First-principles data

Cd1 Pb4 Se2 Te3 (space group #160) by GFN1-xTB (tight binding) => bulk elastic modulus 77 GPa
Ca1 In4 O8 Sr1 (space group #216) by PBEsol => bulk elastic modulus 127 GPa
Ag2Sc2SSe3 (space group C2) by HISS => bulk elastic modulus 51 GPa
Cd3 Ga4 Mg4 Zn1 (space group #215) by PET-OMAD-S (machine-learned potential) => bulk elastic modulus 48 GPa
As1 Cs2 H4 P1 (space group #44) by PET-OMat-S+D3(BJ) (machine-learned potential) => bulk elastic modulus 13 GPa
Ag2 Cu2 P4 Sr3 (space group #164) by PBEsol => bulk elastic modulus 71 GPa
Cs2SrPb2Se4 (space group C2/m) by SevenNet-l3i5 (machine-learned potential) => bulk elastic modulus 16 GPa
Hf1 Lu2 N3 (space group #164) by PBEsol => bulk elastic modulus 219 GPa
H6 K2 Zr1 (space group #189) by PET-OMat-S+D3(BJ) (machine-learned potential) => bulk elastic modulus 39 GPa
Cu2 Nb3 (space group #139) by PBEsol => bulk elastic modulus 177 GPa
CsNaCd2As2 (space group P-3m1) by PET-OMat-S+D3(BJ) (machine-learned potential) (remark: doubtful: it relaxed to a cell whose proportions differ from the given one's by over 8%) => bulk elastic modulus 30 GPa
BiAlS3 (space group P21/m) by MACE-MPA-0 (machine-learned potential) => bulk elastic modulus 44 GPa